Calculated properties

Crystal	Space group	Functional	Remark	Formation energy referenced to the C2/m phases of Mg2Ge3O8 and Mg2Sn3O8 [meV per atom]
Ge2Mg2O8Sn	#12	MACE-MPA-0+D3(BJ) (machine-learned potential)	doubtful: the cell and its end members may not have kept one structure	23.18